Calculated properties

With DFT-r2SCAN, we obtain for the (12-38) surface of Ta5Nb3O12 (R-3) a surface energy of 1.42 J m-2.